- VS2 (vanadium disulfide) (space group R-3m): r²SCAN+rVV10 colour CIELAB (L*) 72, colour CIELAB (a*) -5, colour CIELAB (b*) 15, colour CIELAB (C*) 16
- TiTa2Mn3 (space group P4/mmm): DFT (r2SCAN) colour CIELAB (L*) 80, colour CIELAB (a*) 0.00, colour CIELAB (b*) -2, colour CIELAB (C*) 2
- PtCuAu2 (space group P4mm): DFT (r2SCAN) colour CIELAB (L*) 83, colour CIELAB (a*) 0.00, colour CIELAB (b*) 6, colour CIELAB (C*) 6
- LaPdAgIn (space group R3m): DFT (r2SCAN) colour CIELAB (L*) 72, colour CIELAB (a*) 2, colour CIELAB (b*) 8, colour CIELAB (C*) 8
- TaCoRh (space group P63/mmc): DFT (r2SCAN) colour CIELAB (L*) 80, colour CIELAB (a*) -1, colour CIELAB (b*) 2, colour CIELAB (C*) 3
- YIrIn4 (space group Cmcm): DFT (r2SCAN) colour CIELAB (L*) 81, colour CIELAB (a*) -1, colour CIELAB (b*) 0.00, colour CIELAB (C*) 1
- V5Mn4Ru (space group P4/mmm): DFT (r2SCAN) colour CIELAB (L*) 76, colour CIELAB (a*) 2, colour CIELAB (b*) 1, colour CIELAB (C*) 2
- Pd2Ag4Au3 (space group C2/m): DFT (r2SCAN) colour CIELAB (L*) 81, colour CIELAB (a*) 2, colour CIELAB (b*) 5, colour CIELAB (C*) 6
- Ba2NiO4 (space group I4/mmm): r²SCAN+U colour CIELAB (L*) 53, colour CIELAB (a*) 5, colour CIELAB (b*) 10, colour CIELAB (C*) 11
- SrRhPtGa2 (space group P4/nmm): DFT (r2SCAN) colour CIELAB (L*) 83, colour CIELAB (a*) -3, colour CIELAB (b*) 8, colour CIELAB (C*) 8
- Y2Pd3Pt3 (space group Pmmm): DFT (r2SCAN) colour CIELAB (L*) 79, colour CIELAB (a*) -5, colour CIELAB (b*) -2, colour CIELAB (C*) 5
- Ca2Ga2Sn (space group Cmmm): DFT (r2SCAN) colour CIELAB (L*) 80, colour CIELAB (a*) 1, colour CIELAB (b*) 1, colour CIELAB (C*) 1
- ScPd14Au (space group P4/mmm): DFT (r2SCAN) colour CIELAB (L*) 85, colour CIELAB (a*) 1, colour CIELAB (b*) 6, colour CIELAB (C*) 6
- CaAgZn11 (space group C2/m): DFT (r2SCAN) colour CIELAB (L*) 88, colour CIELAB (a*) 0.00, colour CIELAB (b*) 0.00, colour CIELAB (C*) 0.00
- ordered Zr0.25Ti0.75As0.5P0.5 (space group P3m1): DFT (r2SCAN) colour CIELAB (L*) 75, colour CIELAB (a*) 1, colour CIELAB (b*) 3, colour CIELAB (C*) 3
- La2NiRu2 (space group Immm): DFT (r2SCAN) colour CIELAB (L*) 81, colour CIELAB (a*) -1, colour CIELAB (b*) 0.00, colour CIELAB (C*) 1